Simulation summary

rev-vdW-DF2 predicts that adsorbed N₂H₄ on Ir(111) with preadsorbed F at 7.8 atoms/nm² (1.03 nm² cell) has a closest N(ads)–Ir(surf) contact of 2.10 Å, a longest intra-adsorbate N-H bond length of 1.04 Å and a length of the N–N bond in the adsorbed state of 1.48 Å.